Calculated properties

We ran transition-state theory on ωB97M-V//r2SCAN+rVV10 on the reaction O-[C3H9Si]* + LaCp3 → O-La(C5H5)2* + [C3H9Si]C5H5 (LaCp3 = tris(cyclopentadienyl)lanthanum) at a full inhibitor layer of (dimethylamino)trimethylsilane (bound by SiMe3(NMe2) + H* → SiC3H9* + C2H7N; 2.5 per nm²), less one molecule per cell, on amorphous HfO2 with 6.7 OH per nm² (1.19 nm² cell, gas at 10 Pa) (remark: not checked against measurements; a spectator ligand has slipped on or left its metal; one patch of a glass that a learned potential made; with estimated vibrations) and found that its log k (base 10, k in s⁻¹) for the surface reaction from the adsorbed state at 250 °C is -12.6.

We ran transition-state theory on rev-vdW-DF2//r2SCAN+rVV10 on RuO4 adsorbed on a full inhibitor layer of (dimethylamino)dimethyl(octyl)silane (bound by SiMe2(nOct)(NMe2) + H* → SiC10H23* + C2H7N; 2.8 per nm²), less one molecule per cell, on a-SiO2 (4.1 OH/nm²) (cell footprint 1.45 nm², gas pressure set to 10 Pa) (remark: not checked against measurements; a better pose may have been missed; one patch of a glass that a learned potential made; the reference layer relaxed to a lower form; the slab has a lower form; with estimated vibrations) and found that its log10 of the equilibrium fractional coverage by the intact molecule at 250 °C, ignoring reactions is -8.6.

We ran optB88-vdW//r2SCAN+rVV10 on the reaction ZnEt2 → ZnEt* + Et* (ZnEt2 = diethylzinc) at a full inhibitor layer of aniline (bound by aniline → C6H6N* + ½ H2; 4.5 per nm²) on bare TiN(100) surface (1.78 nm² surface unit cell) (remark: not checked against measurements) and found that its transition-state energy relative to the separated reactants is 1.57 eV, its activation barrier from the adsorbed state is 2.13 eV, its ΔE_TS, inhibited minus uninhibited surface, each at its best site is 1.40 eV and its final-state energy with products adsorbed, relative to reactants at infinite separation is 1.50 eV.